Task: estimate the r2SCAN result for Re on Ca's site in CaF2 in Fm-3m.
Answer: closest rhenium–fluorine distance, charge state -2 2.00 angstrom, Δr(Re) from the lattice site, q = -2 1.02 angstrom, closest rhenium–fluorine distance, charge state -3 2.40 angstrom, Δr(Re) from the lattice site, q = -3 0.93 angstrom, closest rhenium–fluorine distance, charge state -4 2.76 angstrom and Δr(Re) from the lattice site, q = -4 0.93 angstrom